Calculated properties

crystal  case  method  remark  result
Si(100)-(2×1):H surface (one H per dimer atom) after substitution of F for H at 1.7 sites/nm²  recoil ejection of SiF from the surface, SiF recoiling as a unit along the outward normal, bound to the surface by 3 Si–Si bonds, its Si initially 1.51 Å below the uppermost atom, 1.18 nm² supercell at 0 K  HSE06 on r2SCAN geometries  the same calculation in r2SCAN missed its lab check on differences between elements' cohesive energies  rigid separation energy of neutral SiF from the surface (no atoms relaxed) 6.47 eV
H-passivated Si0.5Ge0.5(100)-2×1 (one H on every dimer atom) after an uptake of 4.9 HCl/nm²  recoil ejection of Cl from the surface, Cl knocked outward at 0° to the surface normal, no atom higher, 1 Cl-Si bond to the substrate, 1.22 nm² supercell at 0 K  HSE06 on r2SCAN geometries  not checked against measurements  energy to remove a neutral Cl atom to infinity without relaxation 4.44 eV
amorphous SiO2 with 4.1 Si-CH3 per nm²  recoil ejection of CH3 from the surface, kick along the outward normal to the group CH3 as a whole, which has 1 C-Si bond to the surface and whose C lies 0.82 Å below the highest atom, 1.45 nm² cell at 0 K  RPBE on r2SCAN geometries  not checked against measurements; a learned potential made the glass  rigid separation energy of neutral CH3 from the surface (no atoms relaxed) 4.11 eV